gaseous CrCp(CO)2(NO)⁺, doublet, cation of: dicarbonyl(cyclopentadienyl)(nitrosyl)chromium by ωB97X-D3(BJ) => Hirshfeld spin density on each carbonyl ligand 0.06, Hirshfeld spin population of the NO ligand -0.76